First-principles data

[PBEsol+DMFT] calcium manganese phosphide (Ca5MnP4) (Cm, No. 8) (remark: not the ground state): highest long-lived on-site d-electron moment in the paramagnetic (PM) phase = 4.638 Bohr magnetons, maximum short-time (τ = 0) d-shell moment = 4.680 Bohr magnetons
[PBEsol+DMFT] hcp Co (P63/mmc), Na substituting for Co, 1 in 36: highest long-lived on-site d-electron moment in the paramagnetic (PM) phase = 0.730 Bohr magnetons, maximum short-time (τ = 0) d-shell moment = 1.601 Bohr magnetons